According to r2SCAN, the (110) facet of Pb1 Sr3 Te4 in P4/mmm, #123 (6.6 Å film) has an ionization potential of 4.9 eV.

At the LDA level, a (11-20)-oriented slab of Ir1 K1 S2 (about 11 Å thick (on the ordered crystal's own axes)) shows an ionization potential of 3.6 eV.

At the r2SCAN level, the (11-20) facet of Cd4 S1 Te4 Zn1 in R3m, #160 (4.4 Å film) shows an ionization potential of 5.7 eV.

At the r2SCAN+rVV10 level, a free-standing 2D crystal of Hf1 Pt1 Se6 Sn1 in R3, #146 (3 layers) shows an ionization potential of 6.1 eV.

At the LDA level, the (010) facet of B1 Ga2 P3 in Cm, #8 (10.9 Å film) shows an ionization potential of 5.4 eV.

At the HSE12 level, the (110) facet of Ca1 F6 He2 Zr1 in Fm-3m, #225 (6.0 Å film) shows an ionization potential of 11.1 eV.

According to LDA, the (001) facet of Ge2 Sn1 in I41/amd, #141 (4.5 Å film, hydrogen-capped) has an ionization potential of 5.1 eV.

According to rVV10, a free-standing 2D crystal of Pt1 Se6 Sn2 in C2/m, #12 (2 layers) has an ionization potential of 5.7 eV.

At the TASK level, a free-standing 2D crystal of Bi1 S2 Sb3 Te4 in Pm, #6 (2 layers) (remark: doubtful) shows an ionization potential of 4.7 eV.

According to PBEsol+D3(BJ), the (110) facet of As1 Ga1 In1 Sb1 in P2221, #17 (8.6 Å film) has an ionization potential of 4.7 eV.

At the HSE06 level, the (11-20) surface of Cs2FeF6 in P-3m1 (9.1 Å film) shows an ionization potential of 7.9 eV.

According to PBEsol, the (10-10) facet of hexagonal YH3O3 (10.8 Å film) has an ionization potential of 5.7 eV.

At the TASK level, the (11-20) surface of NaLiBe2As2 in P-3m1 (5.7 Å film) shows an ionization potential of 4.6 eV.

According to HISS, the (010) facet of As4 B2 Ga1 In1 in P1, #1 (9.2 Å film) has an ionization potential of 5.6 eV.

At the LDA level, a free-standing 2D crystal of Cu1 I1 in P-3m1, #164 (3 layers) shows an ionization potential of 5.0 eV. In experiments on Cu1 I1 (F-43m), the ionisation energy is 5.2 eV.

According to LDA, a free-standing 2D crystal of Br6 Cd1 Mn2 in C2/m, #12 (1 layer) has an ionization potential of 6.1 eV.

According to PBEsol, the (11-20) surface of Li3AcBi2 in P-3m1 (9.5 Å film) has an ionization potential of 3.7 eV.

At the LDA level, the (001) facet of Al1 Ga2 In1 S6 in C2/c, #15 (9.3 Å film) shows an ionization potential of 6.4 eV.

According to PBEsol, the (010) surface of CaH2PbO2Br2 in Cm (5.8 Å film) has an ionization potential of 6.3 eV.

At the TASK level, the (100) facet of Cs2 I4 Mg1 in I4/mmm, #139 (11.6 Å film) shows an ionization potential of 5.4 eV.

At the HISS level, the (100) facet of Br1 K3 O1 in P4/mbm, #127 (14.5 Å film) shows an ionization potential of 2.6 eV.

According to BEEF-vdW, the (11-20) facet of Hg1 In1 P1 Se1 in R3m, #160 (8.4 Å film) has an ionization potential of 5.6 eV.

According to PBEsol, the (010) facet of Mg3 S2 Se1 in Cc, #9 (18.3 Å film) has an ionization potential of 6.4 eV.

According to HSE06, the (010) facet of S1 Sc4 Te5 in C2/m, #12 (7.8 Å film) has an ionization potential of 5.1 eV.

At the HSE06 level, the (110) facet of Ag2 Ge1 Hg1 S2 Te2 in Fmm2, #42 (6.0 Å film) shows an ionization potential of 6.0 eV.

According to mBEEF, the (001) facet of Mg1 S2 Zn1 in Pnma, #62 (13.7 Å film) has an ionization potential of 6.2 eV.

At the HSEsol level, a (0001)-oriented slab of Ge3 N4 (about 8 Å thick, with Sb for the outermost N) shows an ionization potential of 5.7 eV.

According to PBEsol, the (010) facet of F1 K1 Se2 Zr1 in P21/m, #11 (7.7 Å film) has an ionization potential of 5.3 eV.

According to r2SCAN, the (001) surface of MgB2C2 in Pnnm (6.9 Å film) has an ionization potential of 5.1 eV.

According to r2SCAN, the (010) surface of MgCdS2 in Pmmn (15.9 Å film) has an ionization potential of 5.5 eV.

According to r2SCAN, the (010) facet of Ag1 Sb1 Te2 in C2/m, #12 (4.3 Å film) has an ionization potential of 4.4 eV.

According to HLE16, a sheet of InGa2Te3 in Cm (2 layers) (remark: doubtful) has an ionization potential of 6.3 eV.